First-principles data

[r2SCAN+rVV10] Ta2BS2 (P-3m1, #164): integrated solar absorptance A_sol of an optically flat surface = 56 %, Q_LSP (−ε′/ε″) at 633 nm = 0.00, reflectivity at 633 nm = 23 %
[r2SCAN] Li2Hg2In (P4/mbm, #127): integrated solar absorptance A_sol of an optically flat surface = 19 %, Q_LSP (−ε′/ε″) at 300 nm = 2.25, reflectivity at 300 nm = 75 %, visible light transmittance of a film 10 nm thick = 28 %, variation of reflectance R with polarisation at 300 nm = 7 points
[r2SCAN] BaPd2P2 (P4/mmm, #123): integrated solar absorptance A_sol of an optically flat surface = 54 %, Q_LSP (−ε′/ε″) at 633 nm = 0.00, reflectivity at 633 nm = 32 %, visible light transmittance of a film 10 nm thick = 52 %, variation of reflectance R with polarisation at 633 nm = 11 points
[r2SCAN] Zr3AlC (Cmcm, #63): integrated solar absorptance A_sol of an optically flat surface = 50 %, Q_LSP (−ε′/ε″) at 532 nm = 0.00, reflectivity at 532 nm = 44 %, visible light transmittance of a film 10 nm thick = 31 %, variation of reflectance R with polarisation at 532 nm = 12 points, median-to-maximum ratio of the plasma frequencies along the three principal axes = 0.56